Calculated properties

According to DFT (PBEsol), Cl atom adsorption on the (100) surface of titanium(III) nitride in Fm-3m, no. 225 (unreconstructed vicinal (501) surface, steps along [010], terrace width 10.5 Å, one Cl per 8.4 Å of step length, Cl at a mid-terrace site coordinated to 1 terrace Ti) has a height above the unrelaxed terrace (the lower of its 2 distinct values) of 2.42 Å, a height above the unrelaxed terrace (the higher of its 2 distinct values) of 2.45 Å and a shortest Cl-Ti distance of 2.36 Å.
According to harmonic transition-state theory on rev-vdW-DF2, the reaction Al(CH3)ClI* → Al(CH3)Cl* + I* on Al/Cu-terminated θ-CuAl2(101) (remark: this method missed its lab check on barriers) has a log10 of the forward rate constant in s⁻¹ (200 °C) of 11.2, a log10 of the forward rate constant in s⁻¹ (300 °C) of 11.4, a log10 of the forward rate constant in s⁻¹ (400 °C) of 11.6, a log10 of the backward rate constant in s⁻¹ (300 °C, per site at unit coverages) of 10.2 and a log10 of the reaction probability per collision from the gas (300 °C) of 0.0.
At the HSE06-D3(BJ) level, the band of the Si-O stretch of OH bonded to Si (mixed with the motion of the slab's own bonds; the higher in wavenumber of 2 such; 2 modes per cell) at the reacting site after the step O-SiMe3* + SiCl4 → O-SiCl3* + SiMe3Cl (earlier: SiMe3(NMe2) binds at O-H and loses NMe2 as HNMe2) on α-cristobalite SiO2(101) with 4.9 single silanols per nm² (1.6 nm² cell) (remark: such values missed their lab check in r2SCAN+rVV10; the product may have lower forms) shows a harmonic wavenumber (intensity-weighted mean) of 991 cm-1.
Experiment gives Pt (Fm-3m) a mean surface energy of 2.28 J/m² (solid at melting point). According to r2SCAN+rVV10 on rescaled PBEsol geometries, the platinum(465) surface in Fm-3m, no. 225 (vicinal to (111), no surface reconstruction) (remark: not checked against measurements; run without spin, though a magnetic state lies lower) has a surface energy of 2.2 J/m².
At the r2SCAN meta-GGA level, a regular O atom near the interface of amorphous SiO2 on rutile SnO2(101) (0.3 Å into the rutile SnO2 from interface 1, total charge +1, reaction: O-H → H on another O, sought towards the channel's middle) (remark: one path at one site in one model; not checked against measurements) shows a reverse barrier of 1.18 eV.
At the r2SCAN with semicore states level, an O atom (bonded to 4 In at 2.15 to 2.56 Å) in amorphous InGaZnO_x (In/Ga/Zn molar ratio 10/1/1) (quenched structure 7, no defects) (remark: such values missed their lab check; a learned potential made the glass) shows a quadrupole coupling C_Q of ¹⁷O of 4.99 MHz.
According to harmonic transition-state theory on r2SCAN+rVV10//rev-vdW-DF2, MoO2Br2* → MoOBr2* + O* on Si-terminated tetragonal MoSi2(112) with 16.9 preadsorbed Si atoms/nm² (supercell area of 1.24 nm²) (remark: the same calculation in rev-vdW-DF2 missed its lab check on clean surfaces' barriers; the layer has a lower arrangement that the search missed; the barrier may be too high, as the path starts above the reactants' lowest state; the surface itself rearranges; counts from the reactant's rearranged layer; the top may be too high, as its layer is in a higher form than the reactant's; may be too fast, as any rise to the separated fragments isn't counted) has a log10 of the reaction probability per collision from the gas (300 °C) of 0.0.
According to r2SCAN-D4/SMD//B3LYP-D4 with no outer waters, the aqueous conversion of [Zr(C6H5O3)(OH)3(H2O)] (distorted octahedral, singlet, ligand bound by 1 carbonyl O and 1 phenolic O) to [Zr(C6H5O3)(OH)3(H2O)2] (pentagonal bipyramidal, singlet, ligand bound by 1 carbonyl O and 1 phenolic O) (balanced by liquid water; ligand, in any protonation state: maltolate) (remark: not checked against measurements) has a standard Gibbs energy change at 25 °C of 24.6 kJ/mol.